Calculated properties

With SevenNet-l3i5 (machine-learned potential), we obtain for Ba2PtNiZn6 (No. 225) an atomic volume of 22.9 Å³/atom.
Calculations on Ba2LuBiO6 (No. 12) with GGA-PBEsol yield a calculated smallest valence-to-conduction band gap at the same k-point of 1.945 eV.
Calculations on CaAs4 (No. 14) with HSE yield an effective mass of electrons of 0.48 m₀.
With GGA-PBEsol, we obtain for Sr2Sc2O5 (P4/mmm) (-3% uniaxial strain along [100]) an atomic volume of 14.2 Å³/atom.
With DFT-LDA, we obtain for ZnV2Se4 (C2/m) (+1% biaxial strain in the (001) plane) a density of electronic states g(E) within roughly 0.2 eV on either side of the Fermi level of 0.530 states/eV per atom.
With PET-OMat-S+D3(BJ) (machine-learned potential), we obtain for Cd5MgTe5S (No. 8) (remark: without LO-TO splitting) an ω_max(Γ) of 265 cm-1.
With HSE, we obtain for Ag6SeO6 (No. 148) (in the Ag6TeO6 lattice) a calculated band gap E_g of 0.80 eV.
Calculations on NaLuTe2 (No. 166) with TASK yield an effective mass of electrons of 0.45 m₀.
Calculations on HfNi2Si2 (No. 139) (uniaxial strain ∥ [110]: +0.5%) with PET-OMAD-S (machine-learned potential) yield an atomic volume of 13.3 Å³/atom.
With rev-vdW-DF2, we obtain for ZrTiSe2Te2 (No. 156) (at 4.5 gigapascals) an atomic volume of 23.4 Å³/atom.
With DFT-LDA, we obtain for Ba4CuAuBi2 (No. 123) (remark: doubtful: the gap is so narrow that the bands may be inverted) an effective mass of electrons of 0.12 m₀.
With r²SCAN, we obtain for TiGaH6 (R-3m) a compression modulus of 105 GPa.
Calculations on MgScAlHfO6 (No. 146) (in the MgAlGaHfO6 lattice) with BLYP (remark: doubtful) yield a hole eff. mass (directional harmonic avg.) of 1.284 m₀.
Calculations on Ge2SnSi3C6 (P1) with GGA-PBEsol yield an E_form of 0.49 eV atom⁻¹.
With GGA-PBEsol, we obtain for Co5Cu2Al7 (No. 123) an a-axis length of 2.824 angstrom, a unit cell dimension c of 20.55 angstrom, a density ρ of 6.187 g/cm^3 and a mean NN distance of 2.460 angstrom.
Calculations on In2ZrBr6 (No. 148) with DFT-LDA (remark: doubtful: the result may have an error that comes from the set-up or the analysis) yield an effective mass of electrons of 1.64 m₀.